Calculated properties

gaseous 1-methoxy-2-methyl-2-propanol (Hmmp), O atom (bonded to H and C), isolated molecule / HSE06 ΔSCF on r2SCAN+rVV10 geometries / core-level O 1s binding energy (from the vacuum level, calibrated to one measured line) 538.04 eV / core-level O 1s binding-energy shift (relative to O bonded to 2 H in gaseous H2O) -1.86 eV